Computed values

compound  case  theory  remark  result
gas-phase reaction Ni(dmap)2 → Ni(dmap) + dmap  dmap: 1-dimethylamino-2-propoxide  optB88-vdW//PBE0-D3(BJ)  not checked against measurements; a ground state's spin is unsure  enthalpy change for the reaction at 298 K 415.3 kJ mol⁻¹
gas-phase reaction Nb(CH3O)5 → Nb(CH3O)4 + CH3O  -  PBE0-D3(BJ)  not checked against measurements  enthalpy change for the reaction at 298 K 354.7 kJ mol⁻¹; ΔS_rxn (298 K, 1 bar) 189 J/(mol K)